Computed values

cleavage of chlorine from surface-bound AlH2Cl, with AlH2 and Cl both staying adsorbed, on NiAl(100) terminated by aluminum was studied in rev-vdW-DF2 (remark: this method puts whole depositions too far uphill), where its reaction energy with each species adsorbed separately equals -0.19 eV. the gas-phase dissociation Te(tBu)Cl⁺ → TeCl + tBu⁺ was studied in ωB97M-V//ωB97X-D3(BJ) (remark: not checked against measurements), where its dissociation energy at 0 K equals 0.68 eV.